When gaseous SbH(NHMe)2⁺ (doublet, cation of: hydridobis(methylamido)antimony) is calculated with ωB97X-D3(BJ), the Hirshfeld charge on the Sb atom is 0.59 e, the Hirshfeld charge on the lone H on the central Sb is -0.02 e, the least positive Hirshfeld charge on one methylamido ligand is 0.03 e, the most positive Hirshfeld charge on one methylamido ligand is 0.40 e, the Hirshfeld spin population on the Sb atom is 0.06 and the Hirshfeld spin population on the lone H on the central Sb is 0.03.
We ran ωB97X-D3(BJ) on gaseous Sb(SH)3⁺ (doublet, cation of: tris(sulfanyl)antimony) and found that its Hirshfeld charge on the Sb atom is 0.53 e, its least positive Hirshfeld charge on one sulfanyl ligand is 0.06 e, its most positive Hirshfeld charge on one sulfanyl ligand is 0.21 e, its Hirshfeld spin population on the Sb atom is 0.00, its lowest Hirshfeld spin population on one sulfanyl ligand is -0.01 and its highest Hirshfeld spin population on one sulfanyl ligand is 0.52.
We ran ωB97X-D3(BJ) on gaseous Sb(NH2)3 (name: triamidoantimony) and found that its Hirshfeld charge on the Sb atom is 0.44 e and its Hirshfeld charge on each amido ligand is -0.15 e.
When gaseous SbCl2I⁻ (doublet, anion of: dichloroiodoantimony) is calculated with ωB97X-D3(BJ), the Hirshfeld charge on the Sb atom is 0.20 e, the least positive Hirshfeld charge on one Cl atom is -0.44 e, the most positive Hirshfeld charge on one Cl atom is -0.26 e, the Hirshfeld charge on the I atom is -0.50 e, the Hirshfeld spin population on the Sb atom is 0.82 and the lowest Hirshfeld spin population on one Cl atom is 0.06.
When gaseous SbMe3⁺ (doublet, cation of: trimethylantimony) is calculated with ωB97X-D3(BJ), the Hirshfeld charge on the Sb atom is 0.68 e, the Hirshfeld charge on each methyl ligand is 0.11 e, the Hirshfeld spin population on the Sb atom is 0.71 and the Hirshfeld spin population on each methyl ligand is 0.1.
We ran ωB97X-D3(BJ) on gaseous Sb(NMe2)2⁻ (singlet, anion of: bis(dimethylamido)antimony) and found that its Hirshfeld charge on the Sb atom is -0.19 e and its Hirshfeld charge on each dimethylamido ligand is -0.40 e.
We ran ωB97X-D3(BJ) on gaseous SbHBr⁺ (singlet, cation of: bromohydridoantimony) and found that its Hirshfeld charge on the Sb atom is 0.85 e, its Hirshfeld charge on the H atom is 0.01 e and its Hirshfeld charge on the Br atom is 0.14 e.
We ran ωB97X-D3(BJ) on gaseous SbOF2 (name: difluorooxoantimony) and found that its Hirshfeld charge on the Sb atom is 0.70 e, its Hirshfeld charge on the O atom is -0.20 e, its Hirshfeld charge on each F atom is -0.25 e, its Hirshfeld spin population on the Sb atom is 0.06, its Hirshfeld spin population on the O atom is 0.92 and its Hirshfeld spin population on each F atom is 0.01.
When gaseous SbMe2(NCO)⁺ (doublet, cation of: (isocyanato)dimethylantimony) is calculated with ωB97X-D3(BJ), the Hirshfeld charge on the Sb atom is 0.78 e, the Hirshfeld charge on each methyl ligand is 0.14 e, the Hirshfeld charge on the isocyanato ligand is -0.06 e, the Hirshfeld spin population on the Sb atom is 0.59, the Hirshfeld spin population on each methyl ligand is 0.12 and the Hirshfeld spin population on the isocyanato ligand is 0.15.
We ran ωB97X-D3(BJ) on gaseous SbH2(NCO) (name: dihydrido(isocyanato)antimony) and found that its Hirshfeld charge on the Sb atom is 0.39 e, its Hirshfeld charge on each H atom is -0.05 e and its Hirshfeld charge on the isocyanato ligand is -0.29 e.
We ran ωB97X-D3(BJ) on gaseous SbOCl2 (name: dichlorooxoantimony) and found that its Hirshfeld charge on the Sb atom is 0.54 e, its Hirshfeld charge on the O atom is -0.22 e, its Hirshfeld charge on each Cl atom is -0.16 e, its Hirshfeld spin population on the Sb atom is 0.06, its Hirshfeld spin population on the O atom is 0.89 and its Hirshfeld spin population on each Cl atom is 0.03.
When gaseous SbFCl⁺ (singlet, cation of: chlorofluoroantimony) is calculated with ωB97X-D3(BJ), the Hirshfeld charge on the Sb atom is 1.08 e, the Hirshfeld charge on the F atom is -0.15 e and the Hirshfeld charge on the Cl atom is 0.07 e.
We ran ωB97X-D3(BJ) on gaseous SbCl4 (name: antimony tetrachloride) and found that its Hirshfeld charge on the Sb atom is 0.54 e, its least positive Hirshfeld charge on one Cl atom is -0.16 e, its most positive Hirshfeld charge on one Cl atom is -0.11 e, its Hirshfeld spin population on the Sb atom is 0.31, its lowest Hirshfeld spin population on one Cl atom is 0.05 and its highest Hirshfeld spin population on one Cl atom is 0.29.
When gaseous SbO(OH)2⁺ (singlet, rearranged, cation of: dihydroxooxoantimony) is calculated with ωB97X-D3(BJ), the Hirshfeld charge on the Sb atom is 0.99 e.
We ran ωB97X-D3(BJ) on gaseous SbS⁻ (triplet, anion of: antimony monosulfide) and found that its Hirshfeld charge on the Sb atom is -0.40 e, its Hirshfeld charge on the S atom is -0.60 e, its Hirshfeld spin population on the Sb atom is 1.54 and its Hirshfeld spin population on the S atom is 0.46.
When gaseous SbMe2⁺ (singlet, cation of: dimethylantimony) is calculated with ωB97X-D3(BJ), the Hirshfeld charge on the Sb atom is 0.84 e and the Hirshfeld charge on each methyl ligand is 0.08 e.